Computed values

formula	system	theory	remark	result
F/α-cristobalite SiO2(101) at a coverage of 4.9 nm⁻²	etch step (*O)SiF3 + HF(g) → *OH + SiF4(g) (HF breaking the last Si-O back bond; once the site has reacted with 2 HF), 1.63 nm² slab model	rev-vdW-DF2//r2SCAN+rVV10	r2SCAN+rVV10 missed its lab check on barriers	Ea (from the adsorbed state) 1.20 eV; transition-state energy relative to the separated reactants 0.88 eV; activation energy of the reverse reaction starting from the adsorbed products 1.29 eV; overall activation energy (maximum energy rise from any state to any later state, desorption included) 1.20 eV
Cl-terminated Si(100)-(2×1) (one Cl per dimer atom)	etch step (*Si)2SiCl2 + HF(g) → (*Si)SiCl2F + *SiH (HF breaking the Si-Si back bond; once the site has reacted with 1 Cl2), 1.18 nm² slab model	HSE06-D3(BJ)//r2SCAN+rVV10 with a CCSD(T) cluster correction	r2SCAN+rVV10 missed its lab check on barriers; includes the strain of a crowded layer	Ea (from the adsorbed state) 1.43 eV; transition-state energy relative to the separated reactants 1.31 eV; backward barrier 3.10 eV; Ea,overall (largest value of later-state energy minus earlier-state energy) 1.43 eV
Si0.5Ge0.5(100)-2×1 capped with one H per dimer atom	etch step (*Ge)2(*SiH)GeH + H2O(g) → (*Ge)2(*SiH)Ge(OH) + H2(g) (H2O replacing H), A = 1.22 nm² per surface cell	r2SCAN+rVV10	this method missed its lab check on barriers; one random arrangement of the alloy	Ea from the adsorbed state 1.67 eV; transition-state energy relative to the separated reactants 1.41 eV; activation energy of the reverse reaction, measured from the adsorbed products 1.48 eV; overall energy barrier, desorption included (largest energy rise from any state to any later state) 1.67 eV
non-crystalline HfO2 with 6.7 surface OH groups per square nanometer	reaction O-H* + HfCp2Me2 → O-Hf(C5H5)2Me* + CH4 (HfCp2Me2 = bis(cyclopentadienyl)dimethylhafnium), slab cell with a surface area of 1.19 nm²	r2SCAN+rVV10	this method missed its lab check on barriers; one patch of a glass that a learned potential made	activation barrier relative to the adsorbed state 0.78 eV; transition-state energy relative to the separated reactants -0.43 eV